Simulation summary

Formula  Case  Theory  Remark  ΔE_diss(0 K) [eV]
gas-phase dissociation TiMeF3⁺ → TiMeF2 + F⁺  -  ωB97M-V//ωB97X-D3(BJ)  not checked against measurements  13.02
gas-phase dissociation AlEt3⁺ → AlEt2 + C2H5⁺  -  ωB97M-V//ωB97X-D3(BJ)  not checked against measurements  3.16
gas-phase dissociation GaHMe⁻ → GaMe + H⁻  -  ωB97M-V//ωB97X-D3(BJ)  not checked against measurements  1.82
gas-phase dissociation ZrH(NHMe)3⁺ → Zr(NHMe)3⁺ + H  -  ωB97M-V//ωB97X-D3(BJ)  not checked against measurements  0.80
gas-phase dissociation MoH2F3⁺ (rearranged) → MoH2F2⁺ (rearranged) + F  -  ωB97M-V//ωB97X-D3(BJ)  not checked against measurements  4.42
gas-phase dissociation InMe(OiPr)⁺ → InMe + OiPr⁺ (rearranged)  -  ωB97M-V//ωB97X-D3(BJ)  not checked against measurements  1.11
gas-phase dissociation SnCl3(OPh)⁻ → SnCl2(OPh) + Cl⁻  -  ωB97M-V//ωB97X-D3(BJ)  not checked against measurements  2.17
gas-phase dissociation Ru(acac)(cod)⁺ → Ru(cod) + acac⁺ (rearranged)  acac: acetylacetonato, cod: 1,5-cyclooctadiene  ωB97M-V//ωB97X-D3(BJ)  not checked against measurements  6.06
gas-phase dissociation Ti(NH2)(NMe2)⁻ → Ti(NMe2)⁻ + NH2  -  ωB97M-V//ωB97X-D3(BJ)  not checked against measurements  3.68
gas-phase dissociation AlMe(OH2)⁻ (in loosely held pieces) → Al(OH2)⁻ (rearranged) + CH3  -  ωB97M-V//ωB97X-D3(BJ)  not checked against measurements; more diffuse functions might bind the anion more; the ion is at best metastable; a dipole-bound anion wouldn't show in this basis  0.16
gas-phase dissociation Ti(NEtMe)⁻ → Ti⁻ + NEtMe  -  ωB97M-V//ωB97X-D3(BJ)  not checked against measurements  3.36
gas-phase reaction GaClI2⁻ → GaI2 + Cl⁻  -  ωB97M-V//ωB97X-D3(BJ)  not checked against measurements  2.48